With transition-state theory on HSE06-D3(BJ)//r2SCAN+rVV10, we obtain for the reaction [C5H9N2]* + RuO4 → [C5H9N2]O2RuO2* at a full inhibitor layer of 1,3-dimethylimidazol-2-ylidene (bound by IMe + H* → C5H9N2*; 0.7 per nm²) on methylated amorphous SiO2 (a model of SiOCH), with 2.8 Si-CH3 and 1.4 OH per nm² (1.45 nm² cell, gas at 10 Pa) (remark: not checked against measurements; a product has no bond to the surface, and might desorb; an unconfirmed saddle; one patch of a glass that a learned potential made; the product can fall back, so it assumes a further step that takes 1 s; the slab may have a lower form; with estimated vibrations) a log10 of the net rate per site in s⁻¹ at 150 °C, ignoring competing reactions of -2.3, a log10 of the net rate per site in s⁻¹ at 250 °C, ignoring competing reactions of -1.8 and a log10 of the net rate per site in s⁻¹ at 350 °C, ignoring competing reactions of -1.4.